Computed values

We ran SCAN on the (111) surface of diamond cubic Si (space group Fd-3m) (15.7 Å film, hydrogen-capped) and found that its E_surf with the bulk solid and H2 molecules as reference states is 0.116 J m-2.
When TaNbC (space group P3m1, no. 156) is calculated with DFT (PBE), the length of lattice vector a is 3.130 Å, the lattice parameter c is 4.975 Å, the ρ is 11.25 g/cc, the mean nearest-neighbour (NN) spacing is 2.196 Å and the separation of the closest pair of atoms is 2.193 Å.
When a (11-20)-oriented surface of MgScGaO4 (space group R3m, no. 160) (slab thickness = 6.6 Å) is calculated with MACE-MPA-0 (machine-learned potential), the surface formation energy is 1.1 J m-2.
When the (001) surface of Zr3CN2 (space group I4/mmm) (20.9 Å film) is calculated with DFT (PBE), the vacuum work function is 2.4 eV.